platinum diphosphide (100) with a silver (100) overlayer; r²SCAN+rVV10; shortest film–substrate distance 2.49 Å; dipole-induced potential shift at the interface -1.13 eV